Within PBE, T2-phase sodium niobium oxide is found to have a total energy with respect to the R3c structure of 14.33 meV/atom.
lithium tantalate (#63) was studied in WC (remark: doubtful: it includes the strain energy of another functional's geometry), where its total energy with respect to the R3c structure equals 209.3 meV/atom.
Within PBEsol, LN (#63) (remark: doubtful: it includes the strain energy of another functional's geometry) is found to have a total energy with respect to the R3c structure of 140.1 meV/atom.